At the r2SCAN+rVV10 level, a single Fe adatom on Ag(100) shows a distance to the nearest Ag atom (at the easiest hop's saddle) of 2.54 Å, a height above the clean surface's outermost atom (at the easiest hop's saddle) of 1.97 Å, a Bader charge (at the easiest hop's saddle) of 0.29 e and a magnitude of its Hirshfeld spin moment (at the easiest hop's saddle) of 3.58 μB.